Computed values

Formula & Space group & Method & Bulk modulus B_0 [GPa] \\
\hline
Bi₂MgO₆ (magnesium bismuthate) & No. 150 & r²SCAN & 145 \\
LiVO₃ (lithium metavanadate) & No. 148 & r²SCAN+U & 101 \\
LiGaAl2As2Se2 & P-4m2 & r²SCAN+rVV10 & 56 \\
LiH₂AsO₄ (lithium dihydrogen arsenate) & No. 15 & r²SCAN+D4 & 70 \\
Ba2CaCu2Si2 & Immm & r²SCAN+rVV10 & 35 \\
La3Bi2Se & P-3m1 & r²SCAN+rVV10 & 59 \\
SiS₂ (silicon(IV) sulfide) & No. 14 & r²SCAN+rVV10 & 19 \\
CaW4Ru45Os6 & P3m1 & r²SCAN & 329 \\
Mg₂VRh₄Al & No. 227 & PBEsol & 184 \\
KNaNi₂Rh₂AlSi₃ & No. 99 & r²SCAN+rVV10 & 46 \\
fluorite-type gold dialuminide & - & r²SCAN & 119 \\
Co₁₀Ni₂BP₁₁ & No. 6 & PBEsol & 219 \\
Pd₂PtSe₃ & No. 135 & r²SCAN & 109 \\
RbLaZn₂Sb₂O & No. 129 & r²SCAN+rVV10 & 40 \\
TlDyS₂ & No. 166 & r²SCAN+rVV10 & 54 \\
WPd3 & P63/mmc & r²SCAN & 241 \\